BiCuOS in P4/nmm
functional: r2SCANh
E_f: -0.77 eV atom⁻¹

Ba₂CuAlS₄ (barium copper aluminum sulfide) in Fddd, no. 70
functional: HSE06 hybrid DFT
E_f: -1.59 eV atom⁻¹

Ta₄Co₅As₅ (tantalum cobalt arsenide) in I4̄, no. 82
functional: r2SCAN meta-GGA
E_f: -0.44 eV atom⁻¹

Sc6ZnAlO2 in Fm-3m
functional: r2SCAN meta-GGA
E_f: -1.55 eV atom⁻¹

Cs₂Hg₆Te₇ (cesium mercury telluride) in P4₂nm, no. 102
functional: r2SCAN+rVV10
E_f: -0.41 eV atom⁻¹

LiReF8 in P4/nnc
functional: r2SCAN meta-GGA
E_f: -2.35 eV atom⁻¹

CsNbF₆ (cesium niobium fluoride) in P6₃mc, no. 186
functional: GGA-PBE
E_f: -3.16 eV atom⁻¹

ReSiB in I4mm
functional: r2SCAN meta-GGA
E_f: -0.12 eV atom⁻¹

K₃Cu₂F₇ (potassium copper fluoride) in Immm, no. 71
functional: HSE06 hybrid DFT
E_f: -2.39 eV atom⁻¹

Cs₂SrCaBi₂ intermetallic in Pccm, no. 49
functional: r2SCAN+rVV10
E_f: -0.91 eV atom⁻¹

Cs₂MnPdCl₆ (cesium manganese palladium chloride) in P4/mmm, no. 123
functional: r2SCAN+U+rVV10
E_f: -1.66 eV atom⁻¹

Ir₃PdP (iridium palladium phosphide) in P4/nmm, no. 129
functional: r2SCAN meta-GGA
E_f: -0.25 eV atom⁻¹

YbHF in P4/nmm, no. 129
functional: r2SCAN meta-GGA
E_f: -2.30 eV atom⁻¹

vacancy-ordered double perovskite Rb₂PbCl₆
functional: HSE06 hybrid DFT
E_f: -1.40 eV atom⁻¹
experimental value: formation enthalpy -1293 kJ/mol (single crystal, 298 K)

Cs₃Al₄Rh₂F₂₁ (cesium aluminum rhodium fluoride) in C222₁, no. 20
functional: r2SCAN+rVV10
E_f: -3.19 eV atom⁻¹

LiSr₅Si₂Bi in Pnma, no. 62
functional: r2SCAN meta-GGA
E_f: -0.60 eV atom⁻¹